Simulation summary

Task: estimate the phonons alone in r2SCAN, at 300 K result for rhombohedral ScZr2B2N2 (space group R-3m) (spin-orbit: if heavy).
Answer: ρ_ph(300 K) from r2SCAN with any SOC correction 12.53 μΩ·cm and conduction-electron mean free path at room temperature calculated with r2SCAN plus any correction for spin-orbit interaction 15.2 nm

Task: estimate the r2SCAN+rVV10 result for monoclinic YHf3S6 (space group C2/m).
Answer: magnetic moment 0.0 μB per atom

Task: estimate the r²SCAN result for orthorhombic Ni4SiB (space group Pnma).
Answer: magnetic moment 0.0 μB per atom

Q: What does r2SCAN+rVV10 give for orthorhombic BaSr2AlP3 (space group Cmce)?
A: The modulus of elasticity in shear is 18 GPa and the Young's modulus E is 48 GPa.